Simulation summary

[LDA] InSe (Pm3̄m), in the InTe lattice: mean density of states in a window of roughly ±0.2 eV centred on E_F = 0.786 states/eV per atom, average Fermi velocity = 5.151 10⁵ m/s
[PBEsol] Nb₂Ge₃ (C2/m): mean density of states in a window of roughly ±0.2 eV centred on E_F = 0.320 states/eV per atom
[WC] V₂Nb₅ (R3̄m): mean density of states in a window of roughly ±0.2 eV centred on E_F = 1.534 states/eV per atom
[optB88-vdW] Ga₂IrHf₅ (I4/mmm): mean density of states in a window of roughly ±0.2 eV centred on E_F = 0.821 states/eV per atom
[r²SCAN] PbCr₇ (I4/mmm) (remark: doubtful: it relaxed to a cell whose proportions differ from the given one's by over 8%): mean density of states in a window of roughly ±0.2 eV centred on E_F = 0.377 states/eV per atom, DOS spin polarization near E_F = 61.01 %, isotropic shear modulus μ (Hill approximation) = 62.53 GPa, Young's modulus (Voigt–Reuss–Hill average) = 151.8 GPa, c11 = 176.2 GPa, c12 = 43.68 GPa
[AM05] NiYGe (P6₃/mmc): mean density of states in a window of roughly ±0.2 eV centred on E_F = 0.815 states/eV per atom
[PBEsol+SOC] AlIn₄Hf₅ (P4/mmm): mean density of states in a window of roughly ±0.2 eV centred on E_F = 0.729 states/eV per atom
[vdW-DF3-opt2] Sc₄AsS₄ (C2/m), +4.5% uniaxial deformation along [100]: mean density of states in a window of roughly ±0.2 eV centred on E_F = 0.291 states/eV per atom
[r²SCAN] Sc3Hf2N4 (R-3m), -0.5% uniaxial strain along [0001]: mean density of states in a window of roughly ±0.2 eV centred on E_F = 0.316 states/eV per atom, energy relative to the unstrained structure = 0.289 meV per atom, uniaxial stress (tension positive) = -1.524 GPa
[HSE06+D3(BJ)] CdI2-type HfTe₂, [11̄00], [112̄0] shear strain component = +0.75% (remark: doubtful: the k-mesh, or the interpolation on it, may be too coarse): mean density of states in a window of roughly ±0.2 eV centred on E_F = 0.087 states/eV per atom
[vdW-DF-cx] Ni₂PdPtMn₂ (P4/mmm), at 4 gigapascals: mean density of states in a window of roughly ±0.2 eV centred on E_F = 1.074 states/eV per atom, DOS spin polarization near E_F = -8.48 %, maximum local spin moment = 3.447 Bohr magnetons
[optB88-vdW] BiBaSr (I4/mmm), in the SrBaSb lattice: mean density of states in a window of roughly ±0.2 eV centred on E_F = 0.465 states/eV per atom
[PBEsol] Fe3Rh (Fm-3m): mean density of states in a window of roughly ±0.2 eV centred on E_F = 0.646 states/eV per atom, average Fermi velocity = 2.772 10⁵ m/s, DOS spin polarization near E_F = -4.32 %, isotropic shear modulus μ (Hill approximation) = 90.88 GPa, Young's modulus (Voigt–Reuss–Hill average) = 237.4 GPa, c11 = 294.6 GPa
[PBEsol] Ga₃CuLa (I4mm): mean density of states in a window of roughly ±0.2 eV centred on E_F = 0.303 states/eV per atom
[BEEF-vdW] Al2TaN3O (Immm): mean density of states in a window of roughly ±0.2 eV centred on E_F = 0.280 states/eV per atom
[r²SCAN] GaAg₂Au₂ (P4/mbm), -1% uniaxial deformation along [110]: mean density of states in a window of roughly ±0.2 eV centred on E_F = 0.299 states/eV per atom, uniaxial stress (tension positive) = -0.561 GPa